Mg3Cd2ZnSe6 in P3m1 by DFT-PBEsol → lowest q = 0 optical phonon frequency ν_opt (minus sign if imaginary) 24.57 cm⁻¹
GaO3Si in No. 162, [0001]–[11-20] shear strain: +2.25% by HSE06+BSE → BSE refractive index at 589 nm 1.939
AgGa2Zr in No. 123, +1.5% equibiaxial strain in (001) by DFT-PBEsol → lowest q = 0 optical phonon frequency ν_opt (minus sign if imaginary) 95.47 cm⁻¹
Al2CuZr in No. 123 by DFT-PBEsol → volume per atom 16.0 Å³ per atom